First-principles data

dimolybdenum carbide (Pbcn, no. 60), Fe diffusing by the vacancy mechanism, substituting for Mo, with an Mo vacancy partner, cell setting a < c < b by PBEsol on r²SCAN geometries -> m_Fe, lowest-energy state 1.46 Bohr magnetons
dititanium nitride (P4₂/mnm, no. 136), Fe_Ti by r2SCAN meta-GGA -> Fe magnetic moment 2.69 Bohr magnetons, Ω_rel -2.8 Å³, minimum Fe-N distance 2.02 Å
zirconium disilicide (Cmcm, no. 63), Fe diffusing interstitially, with b the longest axis and c the shortest by PBEsol on r²SCAN geometries -> magnetic moment of Fe at the transition state 0 Bohr magnetons
cobalt disilicide (Fm-3m, no. 225), Fe diffusing interstitially by PBEsol on r²SCAN geometries -> magnetic moment of Fe at the transition state 1.10 Bohr magnetons
AlCTi₂ (P6₃/mmc, no. 194), Feᵢ by r2SCAN meta-GGA -> Fe magnetic moment 2.27 Bohr magnetons, Ω_rel 8.5 Å³, minimum Fe-Al distance 2.26 Å, minimum Fe-Ti distance 2.62 Å
vanadium nitride (P-6m2, no. 187), Fe diffusing by the vacancy mechanism, on the V sublattice, in a pair with one V vacancy by RPBE on r²SCAN geometries -> m_Fe, lowest-energy state 2.36 Bohr magnetons